Simulation summary

Crystal  Symmetry  Functional  Remark  Pugh's ratio B/G  v_l [km s⁻¹]  Speed of sound (transverse waves) [km s⁻¹]  Debye-averaged speed of sound [km s⁻¹]  Debye temperature θ_D [K]  κ_L,min [W/m·K]
monoclinic Ba8RhAu2  #12  r²SCAN+rVV10  metallic, and in good metals electrons carry most of the heat  2.49  1.94  0.99  1.11  89  0.16
hexagonal Ni6Ge2B  #189  DFT-r2SCAN  metallic, and in good metals electrons carry most of the heat  2.77  5.93  2.93  3.29  445  1.4
NiMnVS4  Imma  DFT-r2SCAN  metallic, and in good metals electrons carry most of the heat  1.84  5.81  3.26  3.63  422  1.0
Ta3W2Cr  Cmmm  DFT-r2SCAN  metallic, and in good metals electrons carry most of the heat  2.60  4.38  2.21  2.47  291  0.76
tetragonal InGaMoO6  #102  DFT-r2SCAN  -  2.45  7.12  3.66  4.10  545  1.6
DyPtGe2  Immm  DFT-r2SCAN  metallic, and in good metals electrons carry most of the heat  2.13  4.32  2.32  2.60  289  0.70
tetragonal Sr2IrCuC  #123  DFT-r2SCAN  metallic, and in good metals electrons carry most of the heat  1.97  4.27  2.35  2.62  275  0.62
MgAu4Zn2Al  R-3m  DFT-r2SCAN  metallic, and in good metals electrons carry most of the heat  5.11  3.48  1.37  1.55  183  0.54
monoclinic AgCd2InS4  #8  r²SCAN+rVV10  -  4.08  4.02  1.73  1.95  200  0.49
monoclinic KZr2F8  #12  DFT-r2SCAN  metallic, and in good metals electrons carry most of the heat  1.92  5.76  3.20  3.56  456  1.3
trigonal palladium(II) fluorosulfate  #147  r²SCAN+rVV10  -  1.54  3.59  2.12  2.35  293  0.77
hexagonal La2PdP2  #194  DFT-r2SCAN  metallic, and in good metals electrons carry most of the heat  2.12  4.96  2.67  2.98  308  0.69
CsYbTe4  P4/nbm  r²SCAN+rVV10  metallic, and in good metals electrons carry most of the heat  1.66  2.92  1.69  1.87  168  0.32
orthorhombic Ba(H2PO4)2  -  DFT-r2SCAN  -  2.17  4.43  2.37  2.64  349  1.0
monoclinic W2Rh3Pt3  #6  DFT-r2SCAN  metallic, and in good metals electrons carry most of the heat  2.77  5.04  2.49  2.79  340  0.93
La2MgHfO6  P21/c  DFT-r2SCAN  -  1.88  5.95  3.32  3.70  467  1.3